{"formula": "monoclinic ordered Hf0.75Ti0.25Se2", "sg": "No. 10", "case": "Br atom occupying a Se lattice site (site 3 of 4), 1 in 16", "xc": "optB88-vdW", "calculated HOMO-LUMO gap [eV]": 0.000}
{"formula": "triclinic In2Al5AsSb6", "sg": "No. 1", "case": "neutral In antisite on the Sb site (site 5 of 6), 28-atom cell", "xc": "PBEsol", "calculated HOMO-LUMO gap [eV]": 0.000}